DFT results

| crystal | symmetry | case | functional | remark | mean separation of the defect's carbon atom from 2 neighbouring carbon atoms [Å] | total spin magnetic moment [μB] |
|---|---|---|---|---|---|---|
| 4H-SiC | P63mc | defect pair of vanadium on the Si site and a C self-interstitial, 4H, q = +2, Cs symmetry | r²SCAN | further local modes may be missing | 1.453 | 1 |